Simulation summary

- Sr2HgO2Br2 (space group C2/m): WC heat of formation -2.20 eV atom⁻¹
- PbS2 (space group I4/mcm), +3.6% uniaxial strain along [100]: DFT-PBEsol atomic volume 23.1 Å³/atom